DFT results

- gas-phase reaction HfCp2Cl2 + Si(OH)3(Si(OH)3) → Hf(Si(OH)3)Cp2Cl + SiCl(OH)3, second reactant: a molecular model of an oxygen vacancy, which is an Si-Si bond; surface modeled: silica: ωB97M-V//ωB97X-D3(BJ) (remark: not checked against measurements) ΔH_rxn at 298 K 36.9 kJ/mol, free enthalpy of reaction ΔrG at 100 °C and 1 bar 36.5 kJ/mol, free enthalpy of reaction ΔrG at 200 °C and 1 bar 36.7 kJ/mol, free enthalpy of reaction ΔrG at 300 °C and 1 bar 36.9 kJ/mol, free enthalpy of reaction ΔrG at 400 °C and 1 bar 37.1 kJ/mol